Simulation summary

Formula & Space group & Case & Theory & Remark & Result \\
\hline
amorphous gallium zinc oxide with an atomic Ga:Zn ratio of 1:5 & - & O atom (bonded to 4 Zn; 2.76 Å from the defect) at interstitial H (charge -1; as H on metal; nearest metals Zn at 1.7 Å, Ga at 1.8 Å, Zn at 2.2 Å, Zn at 3.0 Å and Zn at 3.1 Å) & r²SCAN & not checked against measurements; a learned potential made the glass; usually not the lowest form at this charge; without the cell's charged background, about 0.2 eV higher per unit of positive charge; with the core hole its sign may differ & initial-state O 1s core-level binding energy shift relative to the O average in the defect-free film 0.01 eV; initial-state O 1s core-level binding energy shift relative to the same atom in the defect-free structure -0.17 eV \\
amorphous indium gallium oxide with an atomic In:Ga ratio of 2:1 & - & O atom (neighbours Ga at 1.80 Å (which has 4 O), Ga at 1.92 Å (5 O), In at 2.16 Å (6 O)), defect-free, quenched sample 5, 1 eV broadening, energy scale calibrated to ZnO's measured peak & r²SCAN with half a core hole & not checked against measurements; a learned potential made the glass & σ$_{peak}$ (O K-edge absorption, 1st of 3 peaks) 1.05 Mb; O K-edge absorption cross section at the 2nd of 3 peaks 1.06 Mb; O K-edge XANES intensity at the top of peak 3 of 3 (as a cross section) 0.43 Mb \\
Ti(CH3CH(CH3)O)4 adsorbed on Si-terminated C54-TiSi2(111) precovered with 4.4 I per nm² & - & 1.82 nm² cell & r²SCAN+rVV10//rev-vdW-DF2 & the same calculation in rev-vdW-DF2 missed its lab check on clean surfaces; it binds differently on the clean surface & adsorption energy difference from the bare surface (positive if weaker) 1.25 eV \\
TS1 for In–N cleavage by HF in the InN cluster model In(OH)F(H$_{2}$O)-NHIn(OH)$_{2}$(H$_{2}$O) in aqueous solution & - & 3 further explicit waters, etchant at 1 mol/L, a path on which the metal first binds the new group; at this point: In-F forms & B3LYP-D4/C-PCM & - & distance between the central In and the leaving N 2.169 Å; magnitude of the imaginary vibrational frequency 84 cm⁻¹; incipient In–F bond length 2.526 Å; entering group–reaction centre–leaving group angle 79 ° \\
unmodified aluminum (111) & - & ordered monolayer of the carboxylic acid C7HF5O2 (R-COOH → RCOO* + ½ H2, R = pentafluorophenyl), 4.15 molecules per nm², 2 per cell & rev-vdW-DF2 & this kind of calculation missed its lab check; such tilts were far too large & average angle between the molecular tails and the surface normal 6 ° \\
F diffusion from a deeper to a shallower site at Al/Ru-terminated RuAl(110) & - & the most weakly bound atom of an adsorbed layer of 5.3 F atoms/nm² (4 per cell), with the others left on the surface, from its most stable site up to 2.15 Å deep to that on the surface & BEEF-vdW on rescaled rev-vdW-DF2 geometries & not checked against measurements & E$_{a}$ (overall, without ZPE) 0.00 eV \\
SiO$_{2}$/GaN (polar faces) & - & O atom (bonded to 1 Si at 1.65 Å and 2 Ga at 1.98 to 2.00 Å; 3.0 Å from the defect's centre; 0.6 Å into the amorphous SiO2 from the interface at the Ga face (0001) of GaN) at an N vacancy with added O (charge +1; 1.3 Å into the GaN from the interface at the Ga face (0001) of GaN) in a stack & HSE06 ΔSCF & atoms' shifts narrowly missed their lab check; one small model of the interface & O 1s chemical shift from the average binding energy in the bulk-like region of the amorphous SiO$_{2}$ in the absence of the defect 0.10 eV \\
bare Rh(111) & - & ordered monolayer of the amine C12H27N (R-NH2 → RNH2*, R = dodecyl), 5.36 molecules per nm², 1 per cell & rev-vdW-DF2 & this kind of calculation missed its lab check & film thickness from the topmost atom of the uncoated substrate to the topmost atom of the monolayer, ignoring hydrogen 17.3 Å \\
CoSi$_{2}$ & Fm$\bar{3}$m & platinum atoms randomly occupying cobalt lattice sites, 2.9 per 100 lattice sites, or 9% of the Co sites & GGA-PBEsol & - & mass density 5.51 g/cm³; volume change relative to the perfect crystal with the same number of lattice sites (uncertainty at least 0.5 percentage points) 2.0 % \\
dissociation of adsorbed HCOOH into adsorbed CHOH and O on O-precovered Ru(0001) (5.9 O atoms per nm²) & - & 1.02 nm² cell & harmonic transition-state theory on rev-vdW-DF2 & this method missed its lab check on clean surfaces' barriers; the barrier may be too high, as the path starts above the reactants' lowest state; any barrier to entering the layer is left out & log10 of the reactive sticking coefficient at 300 °C, neglecting site blocking by the layer -6.4 \\
wurtzite OZn & - & Ir at the Zn position (IrZn), charge +2, spin 1/2, about Cs symmetry, nucleus: O with 1 Ir at 1.94 Å and 3 Zn at 2.01 to 2.10 Å, 1.94 Å from the atom with the most spin, mean of 2 alike & HSE & sensitive to the k-mesh & ¹⁷O HFC principal value A$_{ii}$ (lowest in magnitude) -3.45 MHz; principal component of A(¹⁷O) with the second-largest magnitude -10.5 MHz; largest-magnitude principal value of the ¹⁷O hyperfine tensor -67.4 MHz; core-polarization contribution to the ¹⁷O isotropic hyperfine coupling constant 14.0 MHz \\
Al$_{2}$O$_{3}$/GaN(0001) & - & N atom (bonded to 4 Ga at 1.90 to 2.00 Å; 2.5 Å from the defect's centre; 1.6 Å into the GaN from the interface at the Ga face (0001) of GaN) at interstitial H (charge -1; 0.1 Å into the amorphous Al2O3 from the interface at the Ga face (0001) of GaN) in a stack & PBEsol ΔSCF on HSE06 geometries & atoms' shifts narrowly missed their lab check; one small model of the interface; the glass has partly ordered & XPS binding-energy shift of N 1s from the same atom's defect-free value -0.90 eV; initial-state N 1s binding energy shift relative to the same atom in the defect-free structure -0.90 eV; final-state term of ΔE$_{B}$(N 1s) relative to the same atom in the defect-free model 0.00 eV \\
polar orthorhombic (Pca21) Hf0.5Zr0.5O2 with Ba on 6.25% of the cation sites and Ta on 12.5% of the cation sites & - & stress-free, one quasi-random Hf13Zr13Ta4Ba2O64 cell, uniform polarization reversal with the polar and spacer layers swapping roles & r²SCAN+rVV10 & another path to the same state is lower & volume per cation at the transition state 36.56 Å³; theoretical band gap (at the transition state) 3.79 eV \\
amorphous Si$_{2}$N$_{2}$O with one added Pt atom & - & mean over cells' lowest sites & DD-PBE0 on r²SCAN geometries & not checked against measurements; a learned potential made the glass; the guest binds to a flaw of the glass in some cells & charge-state transition level (2+/+) referenced to the VBM 1.35 eV; charge-state transition level (+/0) referenced to the VBM 1.44 eV; charge-state transition level (0/-) referenced to the VBM 4.10 eV \\
NbSi$_{2}$ & P6$_{2}$22 & Os$_{\mathrm{i}}$ diffusion & optB86b-vdW on r²SCAN geometries & not checked against measurements & diffusion barrier along [001] 1.78 eV; migration barrier in all three dimensions 1.89 eV; highest saddle-point energy along the Os diffusion path relative to bulk Os 4.82 eV \\
surface reaction COOH_ads → CO$_{2}$_ads + H_ads on HfN(100), Hf/N termination & - & - & r²SCAN+rVV10//rev-vdW-DF2 & the same calculation in rev-vdW-DF2 missed its lab check & forward activation barrier from the adsorbed reactant 1.02 eV \\
amorphous In-Ga-Zn-O (In:Ga:Zn = 1:3:6) & - & Zn atom (bonded to 4 O at 1.94 to 2.04 Å), defect-free, quenched sample 7 & r²SCAN & such values missed their lab check; a learned potential made the glass & ⁶⁷Zn quadrupole coupling constant (C_Q) 22.4 MHz; quadrupolar asymmetry parameter η$_{Q}$ 0.72 \\
short-circuited Rh/o-Hf$_{0.5}$Zr$_{0.5}$O$_{2}$/Rh heterostructure (polar Pca2_1 phase, all layers (111)-oriented) & - & 6 cation planes thick, ordered alloy, fcc Rh strained to fit the film, abrupt single-domain model, polarization counted from cubic fluorite, with 1/2 O removed for each outermost cation at its top interface, polarized away from the top interface & RPBE on r²SCAN+rVV10 geometries & the same calculation in HSE06 missed its lab check & electron SBH at the interface on the tail side of the polarization vector 1.60 eV; electron barrier Φ$_{e}$ at the interface with positive bound polarization charge 1.92 eV; p-type Schottky barrier with polarisation pointing away from the interface 2.52 eV; hole Schottky barrier height with polarization pointing toward the interface 2.20 eV \\
oxygen interstitial close to the amorphous HfO$_{2}$/amorphous InGaZnO$_{4}$ interface & - & 3.2 Å into the amorphous HfO2 from interface 2, bonded to 1 Hf + 1 O at charge +2, bonded to 1 Ga + 2 In + 1 Zn at charge -2 & HISS & one site in one model; a metastable level in HSE06; the defect moves or rebonds away from this site; not converged with the cell's size; its depth differs with its charge; the same calculation in HSE06 missed its lab check & -1/-2 trap level above the valence band edge of amorphous InGaZnO$_{4}$ 1.31 eV \\
α-cristobalite SiO2(101) with 4.9 single silanols per nm² & - & C atom (in C2H7GaN; bonded to 3 H and C) of the adsorbed product of the step O-GaEt2* + NH3 → O-GaEt(NH2)* + C2H6 (earlier: GaEt3 binds at O-H and loses Et as C2H6), coverage 0.61 per nm² & HSE06 ΔSCF on r²SCAN+rVV10 geometries & its lab check passed, but had no case like this; the product may have lower forms & C 1s binding energy (referenced to the vacuum level of the adsorbate-free surface, calibrated to one measured line) 290.33 eV \\
fluorine substituting for oxygen in amorphous indium gallium zinc oxide (In:Ga:Zn = 1:3:2) & - & at an O site originally bonded to Ga at 1.84 Å, Zn at 1.98 Å, Ga at 2.01 Å, Zn at 2.16 Å & r²SCAN & a learned potential made the glass; not checked against measurements; one site in one model & Fermi level, counted upwards from the conduction band minimum, at which the ion takes two electrons and parts into a neutral O vacancy and a distant ion (charge +1) 0.29 eV \\
Al$_{2}$Pt & Fm$\bar{3}$m & fluorite-type structure, in biaxial tension in (111), equal strains in the plane, free along its normal & r²SCAN & past the first instability in r2SCAN & in-plane Cauchy stress (σ$_{1}$ + σ$_{2}$)/2 under 8% biaxial strain 15.1 GPa; in-plane Cauchy stress (σ$_{1}$ + σ$_{2}$)/2 under 10% biaxial strain 18.1 GPa; in-plane Cauchy stress (σ$_{1}$ + σ$_{2}$)/2 under 12% biaxial strain 20.5 GPa; in-plane Cauchy stress (σ$_{1}$ + σ$_{2}$)/2 under 14% biaxial strain 22.4 GPa; in-plane Cauchy stress (σ$_{1}$ + σ$_{2}$)/2 under 16% biaxial strain 23.7 GPa; in-plane Cauchy stress (σ$_{1}$ + σ$_{2}$)/2 under 18% biaxial strain 24.4 GPa \\
dissociation of adsorbed CO$_{2}$ into CO* and O* on the Ni/Si-terminated (111) surface of NiSi at a CO precoverage of 8.6 nm⁻² & - & 1.16 nm² cell & harmonic transition-state theory on optB88-vdW//rev-vdW-DF2 & the same calculation in rev-vdW-DF2 missed its lab check on clean surfaces' barriers; the layer rearranges into a higher form than its reference, and a lower one may exist & decadic logarithm of the forward rate coefficient in s⁻¹ at 200 °C 9.6; decadic logarithm of the forward rate coefficient in s⁻¹ at 300 °C 10.2; decadic logarithm of the forward rate coefficient in s⁻¹ at 400 °C 10.6 \\
regular Al-O bond near the Al$_{2}$O$_{3}$/4H-SiC(0001) interface & - & 1.3 Å into the amorphous Al2O3 from interface 1, the Si face, (0001), of 4H-SiC against Al2O3, total charge 0, reaction: Al-O + H2 → Al-H + H-O & r²SCAN+rVV10 + transition-state theory with a kT/h prefactor & one path at one site in one model; the bonds that change differ from those named; not checked against measurements & common logarithm of the forward rate coefficient in s⁻¹, with zero-point correction, at 125 °C -1.1; common logarithm of the forward rate coefficient in s⁻¹, with zero-point correction, at 400 °C 4.8; base-10 logarithm of the reverse rate constant (s⁻¹) including zero-point energy at 125 °C 10.6; base-10 logarithm of the reverse rate constant (s⁻¹) including zero-point energy at 400 °C 11.8 \\